Simulation summary

DFT-r2SCAN gives LaMgZnIn2 (I-4m2, no. 119) a density of states at the Fermi level of 0.28 per eV per atom.
DFT-r2SCAN predicts that YTiSn (P4/nmm) has a density of states at the Fermi level of 0.40 per eV per atom.
DFT-r2SCAN gives Y2Zn5Si (Cmcm, no. 63) a density of states at the Fermi level of 0.37 per eV per atom.
DFT-r2SCAN predicts that Sr3Ag3In8 (Immm, no. 71) has a density of states at the Fermi level of 0.28 per eV per atom.
DFT-r2SCAN gives La6AuIn5 (Immm) a density of states at the Fermi level of 0.82 per eV per atom.
DFT-r2SCAN gives La6Sn2CO (Fm-3m, no. 225) a density of states at the Fermi level of 0.56 per eV per atom.
DFT-r2SCAN gives La2CuZn2 (C2/m, no. 12) a density of states at the Fermi level of 0.72 per eV per atom.
DFT-r2SCAN predicts that Rh6In3Sn2B2 (P-62m, no. 189) has a density of states at the Fermi level of 0.28 per eV per atom.
DFT-r2SCAN predicts that Y4TeSeS2 (P2/m) has a density of states at the Fermi level of 0.30 per eV per atom.
DFT-r2SCAN predicts that Mn3VS8 (P63mc, no. 186) has a density of states at the Fermi level of 0.33 per eV per atom.
DFT-r2SCAN predicts that TaWMoMn (F-43m, no. 216) has a density of states at the Fermi level of 0.31 per eV per atom.
DFT-r2SCAN gives FeNi3Ge (C2/c, no. 15) a density of states at the Fermi level of 0.46 per eV per atom.